Calculated properties

1. amorphous indium-gallium oxide (1:5 In:Ga), O atom (neighbours Ga at 1.83 Å (which has 4 O), Ga at 1.89 Å (4 O), Ga at 2.14 Å (5 O); 1.45 Å from the defect) at an O vacancy (charge +2; the missing O was bonded to 1 In and 2 Ga; nearest metals Ga at 1.7 Å, Ga at 2.3 Å, In at 2.5 Å, Ga at 3.0 Å and Ga at 3.2 Å), 1 eV broadening, energy scale calibrated to ZnO's measured peak: r2SCAN with a full core hole (remark: such values missed their lab check; a learned potential made the glass) rising-edge energy at 0.25 Mb in the O K-edge absorption spectrum 532.09 eV, center of gravity of the O K-edge absorption from 528 to 548 eV 538.71 eV, position of the 1st of 3 absorption peaks at the O K edge 533.9 eV, O K-edge absorption peak energy (2nd of 3 peaks) 539.9 eV, O K-edge absorption peak energy (3rd of 3 peaks) 546.4 eV
2. InGaZnO4 in a low-density amorphous state at 5.53 g/cm³, O atom (neighbours Ga at 1.81 Å (which has 4 O), Ga at 1.83 Å (4 O), In at 2.18 Å (6 O)), defect-free, quenched sample 5, 1 eV broadening, energy scale calibrated to ZnO's measured peak: LAK with a full core hole on r2SCAN geometries (remark: such values missed their lab check; a learned potential made the glass) rising-edge energy at 0.25 Mb in the O K-edge absorption spectrum 532.35 eV, center of gravity of the O K-edge absorption from 528 to 548 eV 538.75 eV, position of the 1st of 3 absorption peaks at the O K edge 534.1 eV, O K-edge absorption peak energy (2nd of 3 peaks) 536.6 eV, O K-edge absorption peak energy (3rd of 3 peaks) 545.1 eV
3. In-Ga-Zn oxide (amorphous, 2:3:1 metal atomic ratio), O atom (neighbours Ga at 1.88 Å (which has 4 O), Ga at 1.93 Å (5 O), Zn at 2.17 Å (5 O), In at 2.29 Å (6 O)), defect-free, quenched sample 5, 1 eV broadening, energy scale calibrated to ZnO's measured peak: r2SCAN with half a core hole (remark: such values missed their lab check; a learned potential made the glass) rising-edge energy at 0.25 Mb in the O K-edge absorption spectrum 532.27 eV, center of gravity of the O K-edge absorption from 528 to 548 eV 539.29 eV, position of the 1st of 3 absorption peaks at the O K edge 535.8 eV, O K-edge absorption peak energy (2nd of 3 peaks) 538.1 eV, O K-edge absorption peak energy (3rd of 3 peaks) 540.3 eV
4. amorphous gallium-zinc oxide (1:1 Ga:Zn), O atom (neighbours Ga at 1.85 Å (which has 4 O), Ga at 1.94 Å (4 O), Ga at 2.00 Å (5 O), Zn at 2.13 Å (4 O); 3.28 Å from the defect) at an O vacancy (charge +2; the missing O was bonded to 2 Ga and 1 Zn; nearest metals Ga at 2.7 Å, Ga at 3.2 Å, Ga at 3.3 Å, Zn at 3.4 Å and Ga at 3.5 Å), 1 eV broadening, energy scale calibrated to ZnO's measured peak: r2SCAN with half a core hole (remark: such values missed their lab check; a learned potential made the glass; includes a lasting rearrangement of the glass) rising-edge energy at 0.25 Mb in the O K-edge absorption spectrum 533.30 eV, center of gravity of the O K-edge absorption from 528 to 548 eV 539.37 eV, position of the 1st of 4 absorption peaks at the O K edge 535.4 eV, O K-edge absorption peak energy (2nd of 4 peaks) 537.3 eV, O K-edge absorption peak energy (3rd of 4 peaks) 539.6 eV, O K-edge XAS peak position (4th of 4 peaks) 541.4 eV
5. amorphous In-Ga-Zn oxide (In:Ga:Zn = 1:4:1), O atom (neighbours Ga at 1.85 Å (which has 4 O), Ga at 1.98 Å (5 O), In at 2.20 Å (6 O), Zn at 2.24 Å (5 O)), defect-free, quenched sample 3, 1 eV broadening, energy scale calibrated to ZnO's measured peak: LAK with a full core hole on r2SCAN geometries (remark: such values missed their lab check; a learned potential made the glass) rising-edge energy at 0.25 Mb in the O K-edge absorption spectrum 532.88 eV, center of gravity of the O K-edge absorption from 528 to 548 eV 538.44 eV, position of the 1st of 2 absorption peaks at the O K edge 535.1 eV, O K-edge absorption peak energy (2nd of 2 peaks) 546.6 eV
6. amorphous gallium-zinc oxide (1:2 Ga:Zn), O atom (neighbours Ga at 1.82 Å (which has 4 O), Zn at 1.92 Å (4 O), Zn at 1.93 Å (4 O); 2.99 Å from the defect) at an O vacancy (charge 0; the missing O was bonded to 4 Zn; nearest metals Zn at 1.5 Å, Zn at 1.5 Å, Zn at 1.8 Å, Ga at 2.9 Å and Zn at 3.0 Å), 1 eV broadening, energy scale calibrated to ZnO's measured peak: r2SCAN with half a core hole (remark: such values missed their lab check; a learned potential made the glass) rising-edge energy at 0.25 Mb in the O K-edge absorption spectrum 532.13 eV, center of gravity of the O K-edge absorption from 528 to 548 eV 538.99 eV, position of the 1st of 2 absorption peaks at the O K edge 537.0 eV, O K-edge absorption peak energy (2nd of 2 peaks) 538.2 eV